Calculated properties

trigonal As3 Ga8 N5 in P3m1, using the Ga₈N₅P₃ cell parameters by rev-vdW-DF2 → mean distance to the nearest neighbour 2.142 Å, mean distance from the As site to its 3 nearest neighbours 2.626 Å
tetragonal O6 Pb2 Sn1 Ti1 in P4/mmm by SevenNet-l3i5 (machine-learned potential) → lowest optical phonon at the zone centre (negative if imaginary) -230.4 cm⁻¹